Simulation summary

gaseous WOI2⁻ (anion of: diiodooxotungsten) was studied in ωB97M-V//ωB97X-D3(BJ), where its ground-state 2S + 1 value equals 2.

An O atom (bonded to 2 Ga and 1 Zn; 3.17 Å from the defect) (the lower in coupling of 2 such) at an O vacancy (charge +2; the missing O was bonded to 1 In and 2 Ga; nearest metals In at 2.3 Å, Ga at 2.5 Å, Zn at 2.9 Å, Ga at 3.1 Å and Ga at 3.5 Å) in low-density amorphous InGaZnO4 (5.53 g/cm³) was studied in LAK on r²SCAN geometries (remark: such values missed their lab check; a learned potential made the glass), where its NQCC C_Q for ¹⁷O equals 4.76 MHz.